triclinic Li3BiO3 in P-1, triclinic was studied in HSE06, where its calculated electronic band gap equals 3.41 eV.
Within r2SCAN shifted to the HSE06 gap, orthorhombic LaBiF6 in Amm2, orthorhombic is found to have a n (E ∥ a, λ = 589 nm) of 1.75, a real part of the refractive index for E ∥ b at 589 nm of 1.77 and a refractive index along the c axis at 589 nm of 1.73.
Within r²SCAN, tetragonal ZrInAl2 in P4/mmm, tetragonal is found to have an absorptive part of the interband relative permittivity at 0.5 eV of 41, an absorptive part of the interband relative permittivity at 0.75 eV of 31, an absorptive part of the interband relative permittivity at 1 eV of 22, an absorptive part of the interband relative permittivity at 1.25 eV of 16, an absorptive part of the interband relative permittivity at 1.5 eV of 14 and an absorptive part of the interband relative permittivity at 2 eV of 13.
Within r2SCAN+rVV10, Ba3BPS7 in Pnma is found to have an EFG tensor eigenvalue V_zz for B of 2.48 ×10²¹ V/m², a boron electric field gradient (EFG) asymmetry parameter of 0.13, a magnitude of e²qQ/h at the B site of 2.43 MHz, a frequency of the uppermost B NQR line of 1.22 MHz, an EFG tensor eigenvalue V_zz for P of -0.31 ×10²¹ V/m² and a phosphorus electric field gradient (EFG) asymmetry parameter of 0.81.
Within r²SCAN, orthorhombic CaAg7F12 in Immm, orthorhombic is found to have a silver 4d density of states at the Fermi energy per eV per silver atom of 0.35, a calcium 3d density of states at the Fermi energy per eV per calcium atom of 0.012 and a fluorine 2p density of states at the Fermi energy per eV per fluorine atom of 0.10.
tetragonal La2YFeBi in P4/mmm, tetragonal was studied in r2SCAN+rVV10, where its average net Bader charge per La atom equals 0.85 e, its average net Bader charge per Y atom equals 1.50 e, its average net Bader charge per Fe atom equals -1.44 e and its average net Bader charge per Bi atom equals -1.76 e.
Sr4PtAu in P4/mmm was studied in r²SCAN, where its absorptive part of the interband relative permittivity at 0.5 eV equals 16, its absorptive part of the interband relative permittivity at 0.75 eV equals 22, its absorptive part of the interband relative permittivity at 1 eV equals 23, its absorptive part of the interband relative permittivity at 1.25 eV equals 23, its absorptive part of the interband relative permittivity at 1.5 eV equals 25 and its absorptive part of the interband relative permittivity at 2 eV equals 12.
Within r²SCAN, orthorhombic Sc2RhIrGa4 in Amm2, orthorhombic is found to have a 11 component of the elastic stiffness tensor in Voigt notation of 137 GPa, a 12 component of the elastic stiffness tensor in Voigt notation of 119 GPa, a 13 component of the elastic stiffness tensor in Voigt notation of 98.3 GPa, a 22 component of the elastic stiffness tensor in Voigt notation of 213 GPa, a 23 component of the elastic stiffness tensor in Voigt notation of 95.0 GPa and a 33 component of the elastic stiffness tensor in Voigt notation of 202 GPa.
Within r²SCAN, monoclinic Ca3Ag4Si2 in C2/m, monoclinic is found to have a CIELAB lightness L* of 82, an a* (CIELAB colour) of -4, a b* of 5 and a metric chroma C*_ab of 6.
CsRbGeI4 in I4mm was studied in r2SCAN+rVV10, where its formation energy equals -1.13 eV per atom.
orthorhombic Zn2SiO5 in Imm2, orthorhombic was studied in r²SCAN, where its 44 component of the elastic stiffness tensor in Voigt notation equals 18.3 GPa, its 55 component of the elastic stiffness tensor in Voigt notation equals 35.5 GPa and its 66 component of the elastic stiffness tensor in Voigt notation equals 34.0 GPa.
Within r2SCAN+rVV10, triclinic C15H18N2O2S in P-1, triclinic is found to have an EFG tensor eigenvalue V_zz for S of 21.0 ×10²¹ V/m², a sulfur electric field gradient (EFG) asymmetry parameter of 0.56, a magnitude of e²qQ/h at the S site of 35.2 MHz and a frequency of the uppermost S NQR line of 18.5 MHz.